Computed values

Compound; Symmetry; Case; Functional; Mean distance to the nearest neighbour [Å]; Shortest distance from Ge to its first shell of neighbours [Å]; Longest distance from Ge to its first shell of neighbours [Å]
Sn₄PbGe₃; Pm, #6; shear strain of +0.75% between the [010] and [001] directions; GGA-PBEsol; 2.620; 2.483; 2.704